DFT results

crystal; space group; system; method; remark; result
gaseous In2(dmap)2(Me)4; -; from the crystal with space group P21/c, 4 formula units per primitive cell, an ordered model of a disordered crystal; rev-vdW-DF2; -; "net dipole moment 0.00 D; average In–O bond length 2.229 angstrom; average In–C bond length 2.176 angstrom; average In–N bond length 2.639 angstrom"
pair of neutral Zr and Ru atoms in vacuum; -; pair energy minus the sum of the isolated-atom energies, lowest state found; scalar-relativistic LDA; not checked against measurements; "interatomic potential at 1.3 Å 29.85 eV; interatomic potential at 1.4 Å 13.28 eV; interatomic potential at 1.5 Å 3.180 eV; interatomic potential at 1.6 Å -2.802 eV; interatomic potential at 1.8 Å -7.895 eV; interatomic potential at 2 Å -8.690 eV"
gas-phase dissociative electron attachment e⁻ + ZnCl(OiPr) → ZnCl + OiPr⁻; -; -; B2GP-PLYP-D3(BJ)//ωB97X-D3(BJ); not checked against measurements; thermodynamic threshold (T = 0 K) 1.87 eV
gas-phase ion-pair formation e⁻ + SiF(OEt) → Si(OEt)⁺ + F⁻ + e⁻; -; -; r2SCAN-D4//ωB97X-D3(BJ); not checked against measurements; thermodynamic threshold (T = 0 K) 9.36 eV
acetone adsorbed on hydroxylated anatase TiO2(001), with 4.7 terminal OH per nm²; -; coverage 0.78 per nm², intact; RPBE-D3//r2SCAN+rVV10; "not checked against measurements; the real surface's reconstruction is left out; at best metastable, as a reacted form is lower in r2SCAN+rVV10"; adsorption energy, defined as E(adsorbate/surface) − E(surface) − E(free adsorbate) -0.68 eV
amorphous In-Ga oxide (In:Ga = 1:2); -; "Ga atom (bonded to 4 O; to 5 O without the defect; 2.03 Å from the defect) at an O vacancy holding one H (charge +1; as H on metal; the missing O was bonded to 1 In and 2 Ga; nearest metals Ga at 1.9 Å, Ga at 2.0 Å, In at 2.3 Å, In at 3.3 Å and Ga at 3.5 Å)"; HSE06 on r2SCAN geometries; "such values missed their lab check; a learned potential made the glass"; ⁷¹Ga quadrupolar coupling constant C_Q -28.4 MHz
S in place of one Ta atom 0.8 Å below the Si-terminated TaSi2(10-12) surface; -; S relaxes off the site; BEEF-vdW on rescaled rev-vdW-DF2 geometries; "the same calculation in rev-vdW-DF2 missed its lab check on pure metals; metastable, as the impurity lies lower away from the site"; "substitutional formation energy E_f (μ_S from gaseous H₂S minus H₂, μ_Ta from bulk solid Ta) 1.23 eV; energy of the impurity at this site relative to the same kind of site 4.2 Å deep (negative means more stable here) -3.06 eV"
amorphous 1:2:1 indium-gallium-zinc oxide; -; "O atom (bonded to 2 Ga and 1 Zn; to 3 Ga and 1 Zn without the defect; 3.98 Å from the defect) at interstitial H (charge -1; as a hydroxyl; nearest metals Zn at 2.4 Å, Ga at 2.5 Å, Zn at 2.6 Å, Ga at 2.7 Å and Zn at 2.7 Å)"; r2SCAN; "such values missed their lab check; a learned potential made the glass; it may ionize in a larger cell; metals trap two of the electrons, and in HSE06 such forms are almost never as stable as charge +1"; "¹⁷O C_Q 4.06 MHz; EFG tensor asymmetry 0.79"
amorphous 2:1:1 indium-gallium-zinc oxide; -; "O atom (bonded to 2 In and 2 Zn; 3.81 Å from the defect) at interstitial H (charge +1; as a hydroxyl; nearest metals Ga at 2.4 Å, In at 2.7 Å, In at 2.8 Å, Ga at 2.9 Å and Zn at 3.0 Å)"; HSE06 on r2SCAN geometries; "such values missed their lab check; a learned potential made the glass"; ¹⁷O C_Q -2.66 MHz
HfZrO4; Pc; interstitial H next to interstitial O, polar orthorhombic phase, Hf and Zr in alternate (001) planes, charge -3, C1 symmetry, local vibrational mode: the highest of 4; PBEsol at r2SCAN's lattice; -; harmonic vibrational frequency (96-site supercell, single k-point) 1626 cm^-1
electron-impact ion-pair formation from gas-phase MoOS₂ giving MoOS⁺ and S⁻; -; -; r2SCAN-D4//ωB97X-D3(BJ); not checked against measurements; thermodynamic threshold (T = 0 K) 10.58 eV
the reaction RuO(CH2CHCH2)* → RuO* + CH2CHCH2* on Ru(0001); -; -; r2SCAN+rVV10//rev-vdW-DF2; this method puts whole depositions too far uphill; reaction energy with each species adsorbed separately 0.21 eV